DFT results

compound; system; theory; Cu-H bond length in the first product (bond formed by the reaction) [Å]; Mayer bond order of the new Cu-H bond in the first product; Hirshfeld charge of Cu in the first product [e]; new B–O bond length in the second product [Å]; Mayer bond order between the newly bonded B and O atoms in the second product; charge on the boron centre in the second product by Hirshfeld partitioning [e]
the gas-phase ligand exchange Cu(hfac)(vtms) + BH3 → CuH(vtms) + BH2OC(CF3)(CHC(CF3)(O)); hfac: hexafluoroacetylacetonate, vtms: vinyltrimethylsilane, SiC5H12; ωB97X-D3(BJ); 1.53; 0.97; 0.21; 1.55; 1.52; 0.09